DFT results

Formula & Case & Theory & Remark & Result \\
\hline
H interstitial near the Ge(001) interface with HfO$_2$ & 3.8 Å into the amorphous HfO2 from interface 1, the upper (001) face of Ge against HfO2, bonded to 1 O at charge +1, bonded to 3 Hf at charge -1 & HSE06 hybrid DFT & one site in one model; a metastable level; includes a wider rearrangement of the stack; its rebonding leaves an atom further out short of a bond; this method missed its lab check & E$_t$ − E$_v$ (0/-1), Ge 0.09 eV; E$_C$ − E$_t$ (0/-1, Ge) 0.57 eV; E(0/-1) − E$_V$, with E$_V$ of amorphous HfO$_2$ 2.01 eV; (0/-1) charge transition level below the CBM of amorphous HfO$_2$ 3.55 eV \\
third transition state in the aqueous cleavage of the Ti-N bond of Ti(OH)3-NHTi(OH)3 (a cluster model of the oxidised surface of a nitride of Ti) by HF2⁻ & 3 further explicit waters, etchant at 1 mol/L, a path on which the metal first binds the new group; at this point: Ti-N breaks & ωB97M-V/SMD//B3LYP-D4 & - & Ti-N Wiberg bond order (bond to the leaving group) 0.04 \\